Calculated properties

Within optB86b-vdW, Pt3GeBi5 [P31m] is found to have a volumetric mass density of 12.56 g/cm³, an energy relative to competing phases of 35 meV per atom and an electronic density of states at the Fermi level N(EF) of 0.43 per eV per atom.